(001)-oriented polar orthorhombic Hf₀.₅Zr₀.₅O₂ film (space group Pca2_1) between two short-circuited HfN(110) electrodes, 8 cation planes thick, ordered alloy, rock-salt HfN strained to fit the film, abrupt single-domain model, polarization counted from cubic fluorite, at the interface that the polarization points toward; r2SCAN+rVV10 (remark: not checked against measurements; the electrode is strained by up to 5.1%; the film reconstructed here); film–electrode spacing, measured from the outermost cations to the first electrode plane 2.38 angstrom; buckling of the first electrode layer 0.54 angstrom; net charge of the nearer electrode half by Bader partitioning, normalised to interface area 1.63 e/nm²; ⟨q_Bader⟩ of the film's outermost O atoms -1.35 e; maximum height of the film's O atoms above its outermost cation plane 0.99 angstrom
KNbO₃(001) thin-film capacitor (polar tetragonal P4mm phase) with Ru-terminated RuAl(001) electrodes at zero bias (short circuit), 16 cation planes thick, ending in NbO2 below and KO above, CsCl-type RuAl strained to fit the film, abrupt single-domain model, polarized away from the top interface, at the interface that the polarization points toward; r2SCAN+rVV10 (remark: not checked against measurements; the electrode is strained by up to 5.8%); film–electrode spacing, measured from the outermost cations to the first electrode plane 1.95 angstrom; buckling of the first electrode layer 0.00 angstrom; net charge of the nearer electrode half by Bader partitioning, normalised to interface area 0.28 e/nm²; ⟨q_Bader⟩ of the film's outermost O atoms -1.16 e; maximum height of the film's O atoms above its outermost cation plane -0.15 angstrom